First-principles data

LaPd₅ [P6/mmm]
functional: MACE-MPA-0 (machine-learned potential)
ΔEf: -0.6 eV per atom

Ga₂AlNAs₂ [P3m1], -1.5% equibiaxial strain in (0001)
functional: DFT (PBE)
mean atomic volume: 19 Å³/atom

Ge₂BiSbS₅ [R3m]
functional: rev-vdW-DF2
mass per unit volume: 5.020 g/cm3
mean distance to the closest neighbouring atom: 2.653 angstrom
lattice parameter along the a axis: 3.861 angstrom
c lattice constant: 48.92 angstrom
average S-site bond length (first coordination sphere): 2.769 angstrom

Ti₃GeO₈ [Cmmm]
functional: SCAN
calculated band-gap energy: 1.8 eV